{"compound": "the gas-phase dissociative ionization e⁻ + SiCpH2 → SiCpH + H⁺ + 2 e⁻", "method": "r²SCAN-D4//ωB97X-D3(BJ)", "remark": "not checked against measurements", "thermochemical threshold energy at 0 K [eV]": 15.95}
{"compound": "the gas-phase dissociative electron attachment e⁻ + AlCl2(OiPr) → AlCl2 + OiPr⁻", "method": "ωB97M-V//ωB97X-D3(BJ)", "remark": "not checked against measurements", "thermochemical threshold energy at 0 K [eV]": 3.22}
{"compound": "gas-phase ion-pair formation e⁻ + MoO2(NEtMe) → MoO2⁻ + NEtMe⁺ (rearranged) + e⁻", "method": "B2GP-PLYP-D3(BJ)//ωB97X-D3(BJ)", "remark": "not checked against measurements", "thermochemical threshold energy at 0 K [eV]": 7.32}
{"compound": "the gas-phase dissociative electron attachment e⁻ + MoO2Cl(OMe) → MoO2(OMe) + Cl⁻", "method": "PBE0-D3(BJ)//ωB97X-D3(BJ)", "remark": "not checked against measurements", "thermochemical threshold energy at 0 K [eV]": 0.77}
{"compound": "gas-phase reaction e + InHI2 → InI2 + H⁺ + 2e", "method": "B2GP-PLYP-D3(BJ)//ωB97X-D3(BJ)", "remark": "not checked against measurements", "thermochemical threshold energy at 0 K [eV]": 16.11}
{"compound": "gas-phase dissociative ionization e⁻ + Al(NEt2) → Al + NEt2⁺ (rearranged) + 2 e⁻", "method": "CCSD(T)//ωB97X-D3(BJ)", "remark": "not checked against measurements", "thermochemical threshold energy at 0 K [eV]": 8.85}
{"compound": "gas-phase dissociative ionization e⁻ + GaCl2(OSiMe3) → GaCl(OSiMe3) + Cl⁺ + 2 e⁻", "method": "ωB97M-V//ωB97X-D3(BJ)", "remark": "not checked against measurements", "thermochemical threshold energy at 0 K [eV]": 17.21}
{"compound": "gas-phase ion-pair dissociation e⁻ + TeO2Br2 → TeOBr2⁺ + O⁻ + e⁻", "method": "r²SCAN-D4//ωB97X-D3(BJ)", "remark": "not checked against measurements", "thermochemical threshold energy at 0 K [eV]": 10.60}
{"compound": "the gas-phase dissociative electron attachment e⁻ + Mo(EtCp)(CO)2(NO) → Mo(CO)2(NO)⁻ + EtCp", "method": "r²SCAN-D4//ωB97X-D3(BJ)", "remark": "not checked against measurements", "thermochemical threshold energy at 0 K [eV]": 3.07}
{"compound": "the gas-phase dissociative ionization e⁻ + RuO2I → RuOI⁺ + O + 2 e⁻", "method": "B2GP-PLYP-D3(BJ)//ωB97X-D3(BJ)", "remark": "not checked against measurements; a ground state's spin is unsure", "thermochemical threshold energy at 0 K [eV]": 14.30}
{"compound": "gas-phase ion-pair formation e⁻ + BCl2(StBu) → BCl(StBu)⁺ + Cl⁻ + e⁻", "method": "r²SCAN-D4//ωB97X-D3(BJ)", "remark": "not checked against measurements", "thermochemical threshold energy at 0 K [eV]": 7.75}
{"compound": "polar dissociation of an isolated SnCl2(OH2) molecule to SnCl2⁻ and H2O⁺ by electron impact", "method": "B2GP-PLYP-D3(BJ)//ωB97X-D3(BJ)", "remark": "not checked against measurements", "thermochemical threshold energy at 0 K [eV]": 11.53}
{"compound": "gas-phase dissociative ionization e⁻ + ZrCl2(OEt) → ZrCl(OEt)⁺ + Cl + 2 e⁻", "method": "B2GP-PLYP-D3(BJ)//ωB97X-D3(BJ)", "remark": "not checked against measurements", "thermochemical threshold energy at 0 K [eV]": 11.74}
{"compound": "gas-phase ion-pair dissociation e⁻ + IrF(CO)2 → Ir(CO)2⁺ + F⁻ + e⁻", "method": "PBE0-D3(BJ)//ωB97X-D3(BJ)", "remark": "not checked against measurements; a ground state's spin is unsure", "thermochemical threshold energy at 0 K [eV]": 9.91}
{"compound": "capture of a free electron by vapor-phase Co(CO)3(NO) with dissociation to Co(CO)3⁻ + NO", "method": "B2GP-PLYP-D3(BJ)//ωB97X-D3(BJ)", "remark": "not checked against measurements; the double hybrid and the other functionals disagree", "thermochemical threshold energy at 0 K [eV]": -3.13}
{"compound": "gas-phase reaction e + AsHBr → AsBr + H⁺ + 2e", "method": "ωB97M-V//ωB97X-D3(BJ)", "remark": "not checked against measurements", "thermochemical threshold energy at 0 K [eV]": 16.20}